monoclinic gallium niobate (GaNbO$_4$) in C2/m, no. 12, +1.5% biaxial strain in the (001) plane, other dimensions held by r2SCAN -> lowest optical phonon at the zone centre (negative if imaginary) 102.7 cm⁻¹, mean electronic relative permittivity 4.245, long-wavelength refractive index (mean over directions) 2.060
tetragonal NaIn$_3$P$_2$Te$_2$ in P$\bar{4}$m2, no. 115, -2% biaxial strain in the (001) plane by HISS -> lowest optical phonon at the zone centre (negative if imaginary) 26.72 cm⁻¹
trigonal BaBiAsO$_6$ in P312, no. 149 by r2SCAN+D3(BJ) -> lowest optical phonon at the zone centre (negative if imaginary) 93.64 cm⁻¹, mean electronic relative permittivity 3.808, long-wavelength refractive index (mean over directions) 1.952, birefringence (extraordinary less ordinary index) -0.274
NaK2P in Fm-3m by PET-MAD-S 1.6 (machine-learned potential) -> lowest optical phonon at the zone centre (negative if imaginary) -28.86 cm⁻¹
monoclinic MgNbVO$_2$F$_8$ in Cm, no. 8, +1.2% uniaxial strain along [100] by HSE06+D3(BJ) -> lowest optical phonon at the zone centre (negative if imaginary) 51.20 cm⁻¹
trigonal B$_4$P$_3$Sb in P3m1, no. 156, +1% uniaxial strain along [1-100], other dimensions held by PET-OMat-S (machine-learned potential) -> lowest optical phonon at the zone centre (negative if imaginary) 99.97 cm⁻¹
cubic Nb-Ti-Mn compound NbTiMn$_4$ in F$\bar{4}$3m, no. 216 by PBEsol -> lowest optical phonon at the zone centre (negative if imaginary) 158.2 cm⁻¹
rhombohedral InGa$_4$P$_3$As$_2$ in R3m, no. 160 by PBEsol -> lowest optical phonon at the zone centre (negative if imaginary) 42.37 cm⁻¹
cubic yttrium scandium oxide Y$_3$ScO in Pm$\bar{3}$m, no. 221 by WC -> lowest optical phonon at the zone centre (negative if imaginary) 143.5 cm⁻¹
monoclinic BaZrAsPO$_8$ in Cm, no. 8, -1.6% biaxial strain in the (001) plane by r2SCAN -> lowest optical phonon at the zone centre (negative if imaginary) -36.71 cm⁻¹, mean electronic relative permittivity 3.018, long-wavelength refractive index (mean over directions) 1.737
hexagonal hydrogen (H) in P6$_3$/mmc, no. 194, at 2 GPa by LDA -> lowest optical phonon at the zone centre (negative if imaginary) -229.8 cm⁻¹
tetragonal Ge$_3$Si$_{11}$ in I$\bar{4}$m2, no. 119 by PBEsol -> lowest optical phonon at the zone centre (negative if imaginary) 68.09 cm⁻¹, mean lattice thermal conductivity at 300 K 42.78 W/(m K), lattice thermal conductivity across the c axis at 300 K 52.27 W/(m K), mean lattice thermal conductivity at 300 K with a single isotope of each element 46.94 W/(m K)
hexagonal V-Cu-Ni compound VCuNi in P$\bar{6}$m2, no. 187 by r2SCAN -> lowest optical phonon at the zone centre (negative if imaginary) -170.2 cm⁻¹
AlInBAs3 in No. 156 by HSE06 -> lowest optical phonon at the zone centre (negative if imaginary) 49.96 cm⁻¹
orthorhombic zinc metatitanate (ZnTiO$_3$) in Cmc2$_1$, no. 36 by r2SCAN+D3(BJ) -> lowest optical phonon at the zone centre (negative if imaginary) 52.07 cm⁻¹, mean electronic relative permittivity 5.508, long-wavelength refractive index (mean over directions) 2.347
triclinic AlSeH in P1, no. 1, on the lattice of GaSeH by MACE-MPA-0+D3(BJ) (machine-learned potential) (remark: doubtful) -> lowest optical phonon at the zone centre (negative if imaginary) 50.54 cm⁻¹
rhombohedral BeZn$_4$S$_4$Te in R3m, no. 160, -3.6% uniaxial strain along [11-20] by PET-MAD-S 1.6 (machine-learned potential) -> lowest optical phonon at the zone centre (negative if imaginary) 37.78 cm⁻¹
orthorhombic potassium platinum sulfide K$_2$PtS$_2$ in Immm, no. 71, +3% biaxial strain in the (010) plane by PBEsol -> lowest optical phonon at the zone centre (negative if imaginary) 82.45 cm⁻¹, mean electronic relative permittivity 5.679, long-wavelength refractive index (mean over directions) 2.383
hexagonal Ti-Hf-Al compound Ti$_6$HfAl in P$\bar{6}$m2, no. 187 by MACE-MPA-0 (machine-learned potential) -> lowest optical phonon at the zone centre (negative if imaginary) 86.73 cm⁻¹
rhombohedral InGeTe$_2$ in R$\bar{3}$m, no. 166 by vdW-DF2 -> lowest optical phonon at the zone centre (negative if imaginary) -40.29 cm⁻¹
ordered SnS0.25Se0.25Te0.5 in R-3m, No. 166 by LDA -> lowest optical phonon at the zone centre (negative if imaginary) -37.11 cm⁻¹
V2Al in Cmcm, +2% biaxial strain in the (010) plane by HSE06 -> lowest optical phonon at the zone centre (negative if imaginary) -131.7 cm⁻¹
rhombohedral barium osmium bismuth oxide Ba$_2$OsBiO$_6$ in R$\bar{3}$, no. 148, at 6 GPa by r2SCAN (remark: not the ground state) -> lowest optical phonon at the zone centre (negative if imaginary) 42.76 cm⁻¹
tetragonal CsMg$_4$PAs$_2$ in P4/mmm, no. 123, at 1.5 GPa by vdW-DF-cx -> lowest optical phonon at the zone centre (negative if imaginary) 63.18 cm⁻¹
trigonal BaMgAg$_2$V$_2$O$_8$ in P$\bar{3}$, no. 147 by PBEsol -> lowest optical phonon at the zone centre (negative if imaginary) 31.82 cm⁻¹
orthorhombic Ca-Ni-Pt-Ga compound Ca$_2$NiPtGa in Imm2, no. 44, at 3 GPa by MACE-MPA-0 (machine-learned potential) -> lowest optical phonon at the zone centre (negative if imaginary) 92.20 cm⁻¹
monoclinic FrK$_2$I$_2$Br in Cm, no. 8, on the lattice of FrRb2I2Br by r2SCAN -> lowest optical phonon at the zone centre (negative if imaginary) 22.09 cm⁻¹, mean electronic relative permittivity 2.555, long-wavelength refractive index (mean over directions) 1.599
cubic Lu-Cu-In compound LuCu$_4$In in F$\bar{4}$3m, no. 216, +3.6% biaxial strain in the (001) plane, other dimensions held by HSE06 -> lowest optical phonon at the zone centre (negative if imaginary) 93.97 cm⁻¹
InGa2Al2P5 in I-4m2, on the lattice of InGa2Al2As5 by r2SCAN -> lowest optical phonon at the zone centre (negative if imaginary) 71.15 cm⁻¹
YNiIn in P-62m by r2SCAN -> lowest optical phonon at the zone centre (negative if imaginary) 86.65 cm⁻¹
monoclinic MgZn$_3$S$_2$Te$_2$ in Pm, no. 6 by PET-OMAD-S (machine-learned potential) -> lowest optical phonon at the zone centre (negative if imaginary) 33.42 cm⁻¹
tetragonal Mg$_2$Zn$_2$SeTe$_3$ in P$\bar{4}$m2, no. 115, on the lattice of Cd2Zn2SeTe3 by MACE-MPA-0 (machine-learned potential) -> lowest optical phonon at the zone centre (negative if imaginary) 44.46 cm⁻¹